{"compound": "P at the Σ27 (115)[1-10] symmetric tilt grain boundary in fcc Cu", "system": "1.0 solute atoms per nm²", "method": "PBEsol", "remark": "the same calculation in r2SCAN missed its lab check; may depend on the cell's size", "lowest segregation energy E_seg,min with respect to the most stable solute site in bulk Cu (negative if bound) [eV]": -0.28}